Crystal  Space group  Case  Functional  Remark  Site-projected net spin of p character (PAW sphere) [electrons]
α-quartz SiO<sub>2</sub>  -  Na<sub>i</sub>, charge 0, spin 1/2, about C1 symmetry, nucleus: O with 2 Si at 1.60 to 1.61 Å, 3.75 Å from the atom with the most spin  HSE06  this charge is never the stable one  0.004
monoclinic HfO<sub>2</sub>  P2<sub>1</sub>/c  Sn<sub>Hf</sub>, charge +1, spin 1/2, about C1 symmetry, nucleus: O with 1 Sn at 2.16 Å and 2 Hf at 2.17 to 2.24 Å, with the most spin  HSE06  -  0.640
α-Al<sub>2</sub>O<sub>3</sub>  R-3c  O<sub>i</sub>–O<sub>i</sub> complex, charge -1, spin 1/2, about C1 symmetry, nucleus: O with 3 Al at 1.82 to 1.92 Å and 1 O at 1.90 Å, part of the defect, 1.9 Å from the atom with the most spin  HSE06  this charge is never the stable one  0.391